DFT results

r²SCAN+SOC gives CaPdAlSi2 in I-4m2, tetragonal (ε_biax = +1.2% in the (100) plane) an average volume per atom of 17.8 Å^3/atom. DFT (r2SCAN) predicts that TiTaMoRh in F-43m, cubic has an average volume per atom of 15.6 Å^3/atom. hybrid DFT (HSE06) gives VNb6In in Pm-3, cubic (remark: doubtful: it includes the strain energy of another functional's geometry) a formation energy of -0.03 eV atom⁻¹. DFT (LDA) predicts that NaAlP2Se3S3 in P1, triclinic (remark: doubtful: it includes the strain energy of another functional's geometry) has a formation energy of -0.60 eV atom⁻¹. rMS-RPBEl gives Hf2TiVN2 in Pm a density of states N(E) averaged over approximately EF ± 0.2 eV of 0.437 states/eV per atom. DFT (PBEsol) predicts that CaCo2SiP in I4mm, tetragonal has a C33 of 194.3 GPa, a C44 of 107.7 GPa, an intraband plasma frequency ωp (isotropic average) of 3.595 eV, a basal-plane Drude plasma energy ħω_p of 3.381 eV, an intraband plasma frequency ωp (E ∥ c) of 3.990 eV and a direction-averaged resistivity scaling figure of merit (ρ0λ) of 13.46 10⁻¹⁶ Ω m². TPSS gives Mo2Al in P63/mmc a density of states N(E) averaged over approximately EF ± 0.2 eV of 0.817 states/eV per atom. DFT (r2SCAN) predicts that Pb2CdS3 in Immm, orthorhombic (ε_biax = +3% in the (001) plane) has an energy difference ΔE with respect to the unstrained lattice of 14.55 meV per atom and an avg. in-plane stress (+ = tension) of 3.070 GPa. DFT (r2SCAN) predicts that Sc2InGaN4 in P2/m has an average volume per atom of 11.3 Å^3/atom. DFT (PBEsol) gives SrMg2O3 in Immm, orthorhombic a theoretical energy band gap of 3.30 eV. DFT (PBEsol) gives MgAl2TiO6 in R3, rhombohedral (-3.6% uniaxial strain parallel to [0001]) an average volume per atom of 9.1 Å^3/atom. DFT (PBEsol) predicts that VReP2 in P-3m1, trigonal has an average volume per atom of 13.2 Å^3/atom. hybrid DFT (HSE06) gives Cd2Pb2ZnSe5 in R3m a theoretical minimum direct band gap of 1.643 eV. DFT (LDA) gives CaAs2O6 in P-31m an average volume per atom of 11.1 Å^3/atom. PET-OMat-S (machine-learned potential) predicts that MgZrAuAg in F-43m, cubic has a compression modulus of 98 GPa. DFT (r2SCAN) gives Ba2IrCu in R3m, rhombohedral an average volume per atom of 35.4 Å^3/atom.